First-principles data

crystal & space group & system & method & remark & result \\
\hline
orthorhombic calcium cadmium silicide CaCdSi & Cmcm, no. 63 & - & SG4 & - & density of states within about 0.4 eV of the Fermi energy 0.229 states/eV per atom \\
tetragonal Ag-In compound AgIn5 & P4/mmm, no. 123 & - & GGA-PBEsol & - & V/N 23.7 A^3/atom \\
trigonal chromium cadmium aluminum fluoride CrCdAlF6 & P312, no. 149 & keeping the CrCdInF6 lattice & TASK & - & maximum local spin moment 3.032 μ_B \\
tetragonal Mg-Co-Ga compound Mg3Co2Ga & P4/mmm, no. 123 & - & HSE & doubtful: it relaxed to a cell whose proportions differ from the given one's by over 8% & computed energy gap 0.00 eV \\
WC-type molybdenum monocarbide & - & (0001)-plane biaxial strain: -1% & HSE & - & density of states within about 0.2 eV of the Fermi energy 0.151 states/eV per atom; mean magnitude of the group velocity on the Fermi surface 6.442 10⁵ m/s; strain energy 5.755 meV per atom; mean biaxial stress (tension positive) -9.295 GPa \\
B19 MoIr & Pmma & - & GGA-PBEsol & - & longest Ir–neighbour distance in the first coordination sphere 2.781 Å \\
CdGa2S4 & P-42m & - & N12 & - & G_H 24.99 GPa; Young's modulus E in the Hill approximation 64.07 GPa; c11 74.40 GPa; c12 51.88 GPa; c13 31.94 GPa \\
trigonal discandium carbide & P-3m1, no. 164 & (0001)-plane biaxial strain: -1% & WC & - & V/N 17.3 A^3/atom \\
hexagonal ordered In0.25Al0.75Te & P63mc, no. 186 & - & rVV10 & - & ΔH_f -0.35 eV/atom \\
Co2AgAl & P3m1 & +1% uniaxial strain along [1-100] & SevenNet-l3i5 (machine-learned potential) & - & V/N 13.9 A^3/atom \\
In4AlGaN6 & Pm & +1% uniaxial strain along [100] & HSE & - & longest N–neighbour distance in the first coordination sphere 2.190 Å; mean transverse normal strain -0.290 % \\
rhombohedral strontium nickel silicide SrNiSi2 & R-3m, no. 166 & - & HISS & - & computed energy gap 0.00 eV \\
RbBr3 & P-1 & - & HSE & - & computed energy gap 2.72 eV \\
triclinic Cu2InAlOSe3 & P1, no. 1 & - & r2SCANh & - & computed smallest valence-to-conduction band gap at the same k-point 0.884 eV \\
Mg2S3O & P21 & - & DD-PBE0 & - & computed smallest valence-to-conduction band gap at the same k-point 3.367 eV \\
orthorhombic Ta-Pd compound TaPd5 & Cmmm, no. 65 & (010)-plane biaxial strain: +1.6% & HSE & without LO-TO splitting & highest Γ-point phonon frequency 212 1/cm \\
AgScS2 & P3m1 & - & DD-RSH-CAM & - & computed smallest valence-to-conduction band gap at the same k-point 3.368 eV \\
hexagonal lithium niobium telluride LiNbTe2 & P63/mmc, no. 194 & - & GGA-PBEsol & - & lowest ω_opt(Γ) (< 0 if imaginary) 36.27 1/cm \\
SrPbC4N4S4 & C2 & - & optB88-vdW & - & directionally averaged hole effective mass (harmonic mean) 1.856 m₀ \\
tetragonal Fe-Rh-In compound FeRh2In & P4/mmm, no. 123 & uniaxial strain ε = -1.5% along [100] & r²SCAN & without LO-TO splitting & highest Γ-point phonon frequency 244 1/cm \\
triclinic sodium disulfide & P-1, no. 2 & - & GGA-PBEsol & - & computed smallest valence-to-conduction band gap at the same k-point 1.742 eV \\
orthorhombic ordered Mg0.5Cd0.5O & Pmmn, no. 59 & - & GGA-PBEsol & - & G_H 71.78 GPa; Young's modulus E in the Hill approximation 185.8 GPa; polycrystalline Poisson's ratio ν (Hill average) 0.294; polycrystalline longitudinal sound velocity 6.299 km s⁻¹; polycrystalline shear wave velocity 3.400 km s⁻¹ \\
tetragonal vanadium tantalum molybdenum carbide V3Ta2MoC6 & P4mm, no. 99 & - & r2SCAN+SOC & - & density of states within about 0.4 eV of the Fermi energy 0.470 states/eV per atom \\
trigonal Nb-V-Mo compound Nb4VMo & P-3m1, no. 164 & - & HSE & - & density of states within about 0.2 eV of the Fermi energy 0.958 states/eV per atom \\